First-principles data

With r2SCAN+rVV10, we obtain for the reaction TiCl4 → TiCl3* + Cl* (dissociative adsorption) on bare TiN(100) (1.16 nm² cell) (remark: a structure isn't fully relaxed) a R(Ti-Cl) in the transition-state geometry, bond broken of 3.87 Å and a lower bound on the imaginary vibrational wavenumber of the transition state of 73 1/cm.